Calculated properties

Compound & System & Method & Se 4p share of the extra electron's orbital in the fragmented anion [%] & H 1s share of the extra electron's orbital in the fragmented anion [%] & Root-mean-square radius of the extra electron's orbital in the fragmented anion [Å] \\
\hline
gaseous SeMe(NEt2) & name: (diethylamido)(methyl)selenium & ωB97M-V//ωB97X-D3(BJ) & 90 & 4 & 1.8 \\